DFT results

tantalum nitride (TaN) in Fm3̄m, free-standing wire, 0.43 nm across and running along [100],, 6 atoms per repeat, as Ta3N3, 300 K, current along the wire by PBEsol + non-self-consistent spin-orbit coupling on rescaled r2SCAN geometries (remark: not checked against measurements) => ballistic conductance G_b 2.44 G₀, Sharvin conductance per unit cross section G_Sh/A 1.32 ×10¹⁵ S/m², ballistic conductance per unit area normalised by its bulk value 0.932, σ/σ_bulk (same constant τ) 0.534
glassy In₂O₃, In atom (bonded to 6 O at 2.09 to 2.43 Å), defect-free, quenched sample 5 by r2SCAN with semicore states (remark: such values missed their lab check, which had only other elements; a learned potential made the glass) => quadrupole coupling constant C_Q of ¹¹⁵In -218 MHz